- Ba3LiZn2Cd3Ga6 in C2, #5: r²SCAN mean Zn–neighbor distance (5 nearest neighbors) 2.712 angstrom, mean Li–neighbor distance (5 nearest neighbors) 2.766 angstrom